Computed values

Q: What does hybrid DFT (HSE06) give for a cobalt-for-indium substitution in zinc blende indium monophosphide in F-43m (lowest-energy configuration for each charge state)?
A: The relaxation volume (charge -1, Fermi level at the valence band top) is -13.9 Å³, the relaxation volume (charge -1, Fermi level at the conduction band bottom) is -28.1 Å³, the slope of the formation energy with tensile biaxial strain in the (001) plane (charge -1, Fermi level at the valence band top) is 56 meV/% and the slope of the formation energy with tensile strain under uniaxial stress along [110] (charge -1, Fermi level at the valence band top) is 28 meV/%.

Q: What does DFT (r2SCAN) give for Ar migration by the interstitial mechanism in TiAlN2 in I41/amd (at rest Ar takes a site of N and pushes that atom out, at the highest saddle for diffusion in three dimensions, Ar next to 2 Al and 4 N and 2 Ti, host N displaced off the lattice sites) (remark: rough, from a coarse k-mesh)?
A: The relaxation volume is 27.9 Å³.

Task: estimate the DD-r²SCAN result for Mg on Si's site next to Mg on Si's site in alpha-quartz SiO2 in P3221 (in its lowest form at each charge) (remark: depends on the cell's size; not checked against measurements).
Answer: relaxation volume (charge 0) 21.3 Å³, slope of the formation energy with tensile biaxial strain in the (001) plane (charge 0) -79 meV/%, slope of the formation energy with tensile strain under uniaxial stress along [100] (charge 0, minimum over orientations) -85 meV/% and slope of the formation energy with tensile strain under uniaxial stress along [100] (charge 0, maximum over orientations) 46 meV/%

Q: What does DFT (r2SCAN) give for N on C's site next to Ti on Si's site in 4H-SiC in P63mc (in its lowest form at each charge) (remark: not checked against measurements)?
A: The relaxation volume (charge +1, Fermi level at the valence band top) is 2.4 Å³, the relaxation volume (charge +1, Fermi level at the conduction band bottom) is 2.7 Å³, the slope of the formation energy with tensile biaxial strain in the (001) plane (charge +1, Fermi level at the valence band top) is -148 meV/%, the slope of the formation energy with tensile strain under uniaxial stress along [100] (charge +1, Fermi level at the valence band top, minimum over orientations) is -75 meV/% and the slope of the formation energy with tensile strain under uniaxial stress along [100] (charge +1, Fermi level at the valence band top, maximum over orientations) is -27 meV/%.

Task: estimate the hybrid DFT (HSE06) result for the complex formed by a carbon-for-silicon substitution and a germanium-for-silicon substitution in beta-trisilicon tetranitride (lowest-energy configuration for each charge state) (remark: not checked against measurements).
Answer: relaxation volume (charge -2, Fermi level at the valence band top) 2.5 Å³, relaxation volume (charge -2, Fermi level at the conduction band bottom) -2.0 Å³, slope of the formation energy with tensile biaxial strain in the (001) plane (charge -2, Fermi level at the valence band top) 31 meV/%, slope of the formation energy with tensile strain under uniaxial stress along [100] (charge -2, Fermi level at the valence band top, minimum over orientations) -8 meV/% and slope of the formation energy with tensile strain under uniaxial stress along [100] (charge -2, Fermi level at the valence band top, maximum over orientations) 41 meV/%

Q: What does hybrid DFT (HSE06) give for the complex formed by a gallium-for-germanium substitution and the hydrogen interstitial in rutile germanium(IV) oxide in P42/mnm (lowest-energy configuration for each charge state) (remark: not checked against measurements)?
A: The relaxation volume (charge 0) is 5.3 Å³, the slope of the formation energy with tensile biaxial strain in the (001) plane (charge 0) is -109 meV/%, the slope of the formation energy with tensile strain under uniaxial stress along [100] (charge 0, minimum over orientations) is -65 meV/% and the slope of the formation energy with tensile strain under uniaxial stress along [100] (charge 0, maximum over orientations) is 5 meV/%.

Task: estimate the HSEsol result for Pd on Sn's site in rutile SnO2 in P42/mnm (in its lowest form at each charge) (remark: not checked against measurements).
Answer: relaxation volume (charge +1, Fermi level at the valence band top) -5.2 Å³ and relaxation volume (charge +1, Fermi level at the conduction band bottom) 3.4 Å³

Task: estimate the DD-r²SCAN result for Mn on B's site in cubic BAs in F-43m (in its lowest form at each charge) (remark: not checked against measurements).
Answer: relaxation volume (charge 0) 16.8 Å³, slope of the formation energy with tensile biaxial strain in the (001) plane (charge 0, minimum over orientations) -323 meV/%, slope of the formation energy with tensile biaxial strain in the (001) plane (charge 0, maximum over orientations) -188 meV/%, slope of the formation energy with tensile strain under uniaxial stress along [110] (charge 0, minimum over orientations) -159 meV/% and slope of the formation energy with tensile strain under uniaxial stress along [110] (charge 0, maximum over orientations) -93 meV/%

Q: What does hybrid DFT (HSE06) give for the complex formed by a niobium-for-hafnium substitution and an oxygen vacancy defect in monoclinic hafnium(IV) oxide in P21/c (lowest-energy configuration for each charge state) (remark: not checked against measurements)?
A: The relaxation volume (charge -1, Fermi level at the valence band top) is 0.0 Å³ and the relaxation volume (charge -1, Fermi level at the conduction band bottom) is -0.1 Å³.

Task: estimate the DD-r²SCAN result for the complex formed by a chlorine-for-oxygen substitution and a magnesium-for-zirconium substitution in m-zirconium(IV) oxide (lowest-energy configuration for each charge state) (remark: not checked against measurements).
Answer: relaxation volume (charge -1, Fermi level at the valence band top) 7.5 Å³, relaxation volume (charge -1, Fermi level at the conduction band bottom) 7.2 Å³, slope of the formation energy with tensile biaxial strain in the (001) plane (charge -1, Fermi level at the valence band top) -144 meV/% and slope of the formation energy with tensile strain under uniaxial stress along [100] (charge -1, Fermi level at the valence band top) -74 meV/%

Q: What does DFT (r2SCAN) give for the complex formed by a substitutional boron dopant and a substitutional beryllium dopant in cubic carbon in Fd-3m (lowest-energy configuration for each charge state)?
A: The relaxation volume (charge -1, Fermi level at the valence band top) is 5.9 Å³, the relaxation volume (charge -1, Fermi level at the conduction band bottom) is 5.0 Å³, the slope of the formation energy with tensile biaxial strain in the (001) plane (charge -1, Fermi level at the valence band top) is -294 meV/%, the slope of the formation energy with tensile strain under uniaxial stress along [110] (charge -1, Fermi level at the valence band top, minimum over orientations) is -203 meV/% and the slope of the formation energy with tensile strain under uniaxial stress along [110] (charge -1, Fermi level at the valence band top, maximum over orientations) is -87 meV/%.

Task: estimate the DD-r²SCAN result for F on O's site next to P on Si's site in HfSiO4 in I41/amd (in its lowest form at each charge) (remark: the pair may not be bound; not checked against measurements).
Answer: relaxation volume (charge +2, Fermi level at the valence band top) 1.1 Å³, relaxation volume (charge +2, Fermi level at the conduction band bottom) 8.9 Å³, slope of the formation energy with tensile biaxial strain in the (001) plane (charge +2, Fermi level at the valence band top) -38 meV/%, slope of the formation energy with tensile strain under uniaxial stress along [100] (charge +2, Fermi level at the valence band top, minimum over orientations) -47 meV/% and slope of the formation energy with tensile strain under uniaxial stress along [100] (charge +2, Fermi level at the valence band top, maximum over orientations) 11 meV/%

Q: What does DD-r²SCAN give for Be on Ga's site next to Ge on Ga's site in wurtzite GaN in P63mc (in its lowest form at each charge) (remark: not checked against measurements)?
A: The relaxation volume (charge 0) is -8.0 Å³, the slope of the formation energy with tensile biaxial strain in the (001) plane (charge 0) is 171 meV/%, the slope of the formation energy with tensile strain under uniaxial stress along [100] (charge 0, minimum over orientations) is 56 meV/% and the slope of the formation energy with tensile strain under uniaxial stress along [100] (charge 0, maximum over orientations) is 58 meV/%.

Q: What does DFT (r2SCAN) give for the complex formed by a hafnium-for-gallium substitution and the hydrogen interstitial in monoclinic gallium sesquioxide (lowest-energy configuration for each charge state) (remark: not checked against measurements)?
A: The relaxation volume (charge 0) is 11.8 Å³, the slope of the formation energy with tensile biaxial strain in the (001) plane (charge 0) is -229 meV/% and the slope of the formation energy with tensile strain under uniaxial stress along [100] (charge 0) is -65 meV/%.

Q: What does DFT (r2SCAN) give for N on O's site next to Sc on Mg's site in MgO in Fm-3m (in its lowest form at each charge) (remark: the pair may not be bound; not checked against measurements)?
A: The relaxation volume (charge +2, Fermi level at the valence band top) is 10.5 Å³ and the relaxation volume (charge +2, Fermi level at the conduction band bottom) is 30.1 Å³.

Task: estimate the DD-r²SCAN result for N on O's site next to a vacancy of La in rhombohedral LaAlO3 in R-3c (in its lowest form at each charge) (remark: rough, as the host's stress is far from linear; not checked against measurements).
Answer: relaxation volume (charge +2, Fermi level at the valence band top) 6.6 Å³, relaxation volume (charge +2, Fermi level at the conduction band bottom) 3.9 Å³, slope of the formation energy with tensile biaxial strain in the (001) plane (charge +2, Fermi level at the valence band top) -160 meV/%, slope of the formation energy with tensile strain under uniaxial stress along [100] (charge +2, Fermi level at the valence band top, minimum over orientations) -126 meV/% and slope of the formation energy with tensile strain under uniaxial stress along [100] (charge +2, Fermi level at the valence band top, maximum over orientations) 22 meV/%